Calculated properties

Compound	System	Method	Remark	Result
Al-for-Ru substitution in amorphous Ru46W28N26	average over sites	RPBE on r2SCAN geometries	not checked against measurements; a learned potential made the glass; only 1 site gave a value; sites were chosen for an easy hop of the host's atom	barrier to jump into a neighbouring Ru vacancy 0.50 eV; difference in vacancy-mediated diffusion activation energy from Ru self-diffusion, taken as barrier difference less vacancy binding energy -0.07 eV
Mo-for-Ru substitution in amorphous Ru70Ta30	average over sites	r²SCAN	not checked against measurements; a learned potential made the glass; sites were chosen for an easy hop of the host's atom	barrier to jump into a neighbouring Ru vacancy 0.41 eV
Al-for-Ru substitution in amorphous Ru50Zr50	average over sites	RPBE on r2SCAN geometries	not checked against measurements; a learned potential made the glass; sites were chosen for an easy hop of the host's atom	barrier to jump into a neighbouring Ru vacancy 1.20 eV
Au-for-Ru substitution in amorphous Ru37Ta37N26	average over sites	PBEsol on r2SCAN geometries	not checked against measurements; a learned potential made the glass; only 1 site gave a value; sites were chosen for an easy hop of the host's atom	barrier to jump into a neighbouring Ru vacancy 0.25 eV; difference in vacancy-mediated diffusion activation energy from Ru self-diffusion, taken as barrier difference less vacancy binding energy -0.62 eV